1. WSe2, recoiling Se atom, 2H polytype, bonded to 3 W, 150-atom cell at 0 K, at r2SCAN+rVV10's lattice, kicked along [-1 0.04 0.96 0.42], 4° from pointing at a bonded neighbour, on a line that passes 0.2 Å from the W atom 2.5 Å ahead, one trajectory after a recoil of 35.7 eV: RPBE on r2SCAN geometries (remark: not checked against measurements) energy stored in the relaxed damage 9.01 eV
2. Si2N2O, recoiling Si atom, sinoite structure, axes c < b < a, bonded to 3 N and 1 O, 200-atom cell at 0 K, kicked about 3° off [-100], 15° from pointing at a bonded neighbour, on a line that passes 0.2 Å from the Si atom 3.1 Å ahead, one trajectory after a recoil of 27.1 eV: RPBE on r2SCAN geometries (remark: not checked against measurements) energy stored in the relaxed damage 8.22 eV
3. Sb2Te3, recoiling Sb atom, tetradymite structure, bonded to 6 Te, 140-atom cell at 0 K, at r2SCAN+rVV10's lattice, kicked along [-1 0.13 0.87 0.07], 18° from pointing at a bonded neighbour, on a line that passes 0.9 Å from the Te atom 2.8 Å ahead, one trajectory after a recoil of 32.6 eV: HSE06 on r2SCAN geometries (remark: not checked against measurements) energy stored in the relaxed damage 2.93 eV
4. WS2, recoiling W atom, 2H polytype, bonded to 6 S, 150-atom cell at 0 K, at r2SCAN+rVV10's lattice, kicked about 3° off [10-10], 65° from pointing at a bonded neighbour, on a line that passes 1.4 Å from the W atom 2.8 Å ahead, one trajectory after a recoil of 35.7 eV: RPBE on r2SCAN geometries (remark: not checked against measurements) energy stored in the relaxed damage 9.80 eV
5. SiO2, recoiling Si atom, α-quartz structure, bonded to 4 O, 180-atom cell at 0 K, kicked about 3° off [0001], 42° from pointing at a bonded neighbour, on a line that passes 0.9 Å from the O atom 4.3 Å ahead: r2SCAN molecular dynamics (remark: not checked against measurements) energy stored in the relaxed damage (after a recoil of 46.9 eV) 17.69 eV, energy stored in the relaxed damage (after a recoil of 51.4 eV) 18.76 eV
6. InGaAs2, recoiling Ga atom, CuAu-ordered zinc blende structure, bonded to 4 As, 144-atom cell at 0 K, kicked about 3° off [001], 55° from pointing at a bonded neighbour, on a line that passes 1.9 Å from the As atom 4.6 Å ahead, one trajectory after a recoil of 14.3 eV: r2SCAN (remark: not checked against measurements) energy stored in the relaxed damage 5.06 eV
7. InGaZnO4, recoiling O atom, layered, Ga/Zn-ordered structure, axes b < a < c, bonded to 2 Ga and 2 Zn, 182-atom cell at 0 K, kicked about 3° off the line of one of its bonds, away from that neighbour, 62° from pointing at a bonded neighbour, 102° from the c axis, on a line that passes 1.0 Å from the O atom 4.2 Å ahead: r2SCAN molecular dynamics (remark: not checked against measurements) energy stored in the relaxed damage (after a recoil of 15.7 eV) 5.98 eV, energy stored in the relaxed damage (after a recoil of 17.2 eV) 5.98 eV
8. AlSb (F-43m), recoiling Sb atom, bonded to 4 Al, 144-atom cell at 0 K, kicked about 3° off [111], 68° from pointing at a bonded neighbour, on a line that passes 2.3 Å from the Al atom 4.6 Å ahead, one trajectory after a recoil of 13.1 eV: PBEsol on r2SCAN geometries (remark: not checked against measurements) energy stored in the relaxed damage 5.51 eV